r2SCAN+rVV10 gives ZrTaO<sub>3</sub>(BO<sub>3</sub>) (#146) (remark: without LO-TO splitting) a highest-frequency Γ mode without LO–TO splitting of 1190 cm^-1.